Formula  Space group  System  measured  Functional  Remark  Result
nickel chromate  P2/c, monoclinic  -  -  HSE06  -  magnetic moment per atom 0.00 Bohr magnetons per atom
NaCdVO4  Cmcm, orthorhombic  -  -  r2SCAN  -  formation energy per atom -2.20 eV atom⁻¹
Ru4Al3Ge  Pmmm  -  -  r2SCAN  -  magnetic moment per atom 0.00 Bohr magnetons per atom
PbTi2O6  P-31m  -  -  r2SCAN  -  volume 11.4 Å³ per atom
SbS2  P21  -  -  a photovoltaic cell's simulation (drift-diffusion, with HSE06's gap and AMSET on r2SCAN's bands)  -  photovoltaic efficiency η in sunlight 15.2 %; solar cell fill factor in sunlight 80 %; short-circuit current per unit incident power under solar illumination 199 mA/W; open-circuit photovoltage under sunlight 0.96 V
D022 TaNi3  I4/mmm, tetragonal  (112) face, spin polarisation off  -  r2SCAN  -  vacuum work function 4.93 eV
Hf3SiO8  P-43m, cubic  -  -  r2SCAN0  -  volume 10.3 Å³ per atom
Ca3Tc2O7  Cmc2_1, orthorhombic  -  -  HSE06  -  formation energy per atom -2.41 eV atom⁻¹
Ta3CoAl2C  Fd-3m  -  -  r2SCAN  -  elastic shear modulus 169 GPa; modulus of elasticity in tension 407 GPa
MgAl2SiN4  I-42m  -  -  r2SCAN  -  formation energy per atom -1.46 eV atom⁻¹
Fe7Ni2  P-3m1, trigonal  -  -  r2SCAN  -  D_calc 8.08 g/cm3; ΔE vs. competing phases 24 meV/atom; cohesive energy per atom 4.70 eV atom⁻¹; total density of states (TDOS) at EF 0.58 per eV per atom
Mn2FeGa3  Cmce  -  -  r2SCAN  -  largest atomic magnetic moment 3.40 μB; μ_0M_s 0.00 T; abs((N_↑ − N_↓)/(N_↑ + N_↓)) at EF 0.00 %; ferromagnetic stabilization energy relative to the lowest competing magnetic order -79 meV per magnetic atom
Ba2CuSeO6  I4/mmm, tetragonal  -  -  HSE06  -  calculated VBM–CBM gap 2.11 eV
Mn3Al4  Immm, orthorhombic  -  -  r2SCAN  the magnetic order is undecided  magnetic moment per atom 0.00 Bohr magnetons per atom
Rb2NaGaF6  Fm-3m  -  -  AFQMC on cohesion (with the RPA's size correction)  -  AFQMC atomization energy per atom 4.174 eV atom⁻¹; relative correlation contribution to the cohesive energy 29 %
Fe4Ni  R-3m, rhombohedral  -  Fe0.8Ni0.2 (alloy): saturation moment per atom 2.22 μB  r2SCAN  -  magnetic moment per atom 2.42 Bohr magnetons per atom
Ba3FeSbO7  I4mm, tetragonal  -  -  r2SCAN+U  -  largest atomic magnetic moment 3.84 μB; μ_0M_s 0.00 T; ferromagnetic stabilization energy relative to the lowest competing magnetic order -170 meV per magnetic atom
AlTi2O5  Cmc21  -  -  r2SCAN+U  -  D_calc 3.83 g/cm3; ΔE vs. competing phases 28 meV/atom
anti-Ruddlesden–Popper Ca4As2O  I4/mmm, tetragonal  -  -  r2SCAN  -  formation energy per atom -1.95 eV atom⁻¹
ordered CdTe0.875S0.125  F-43m, cubic  -  -  r2SCAN+rVV10  -  calculated VBM–CBM gap 0.87 eV
PrNiHg  Cmcm, orthorhombic  (111) face, spin polarisation off  -  r2SCAN  -  surface energy per unit area 0.88 J m-2
Li3CuB3O7  P-1, triclinic  -  -  HSE06  -  calculated VBM–CBM gap 4.52 eV
HfVH4  P4/mmm, tetragonal  -  -  derived from the RPA on formation and cohesion (on r2SCAN's orbitals)  -  RPA formation energy per H atom -0.405 eV
MnGa2Se4  I-4  -  -  derived from the RPA on the spins' coupling (on r2SCAN+U's orbitals)  too small to rank the orders  RPA stabilisation of the most favourable antiparallel state with respect to the ferromagnet 0.0 meV per magnetic atom